Formula & Space group & System & Method & Bulk modulus [GPa] \\
\hline
GaAu$_2$RhSc$_4$ & R-3m, no. 166 & - & r2SCAN & 113 \\
Hf4Mo & R-3m & - & HSE06 & 125 \\
Y6P3As2Bi & C2/m & - & PET-OMat-S (machine-learned potential) & 72 \\
BiSF & P4/nmm, no. 129 & using the YSF cell parameters & PBEsol & 164 \\
Co$_2$AsO$_6$ & P-31m, no. 162 & - & PET-OMat-S (machine-learned potential) & 207 \\
BiCa$_4$Te$_2$Br & P2, no. 3 & - & PET-OMat-S+D3(BJ) (machine-learned potential) & 38 \\
ZrTiPt2Si2 & R3m & - & SevenNet-0+D3(BJ) (machine-learned potential) & 169 \\
cubic MoSrO$_3$ & - & - & r2SCAN & 201 \\
RhCo & Pnma, no. 62 & - & PBEsol & 238 \\
AlAgNiTa & F-43m, no. 216 & - & HSE06 & 161 \\
Cs$_2$MgSiTeSe$_3$ & Cm, no. 8 & - & PBEsol & 20 \\
CoCaGe & P4/nmm, no. 129 & pressurized to 6 GPa & PBEsol & 101 \\